Computed values

We ran GGA-PBEsol on Mg2NiZnGe2 (P-4m2, No. 115) and found that its magnetic moment is 0.00 μ_B/atom. When LiY6Al3S14 (P3, No. 143) is calculated with r2SCAN+rVV10, the formation energy per atom is -2.03 eV/atom. When Bi5Sb3C6H12Te10Cl4 (P1, No. 1) is calculated with HSE06, the calculated minimum direct band gap is 1.01 eV. When LiLuF4 (I41/amd, No. 141) is calculated with HSE06, the calculated minimum direct band gap is 9.77 eV. In experiments on LiLuF4 (scheelite, I41/a), the band gap is 11.0 eV.